crystal  system  theory  remark  F-C bond distance [Å]  Δz above the uppermost heavy atom of the adsorbate-free surface [Å]
beta-Si3N4 (0001) (clean surface)  F atom (bonded to C; one of 6 alike) of intact adsorbed hexafluoroacetylacetone (enol), θ = 0.67 nm⁻²  r2SCAN+rVV10  the surface is metastable, as it has a lower form; at best metastable, as a reacted form is lower  1.34  2.0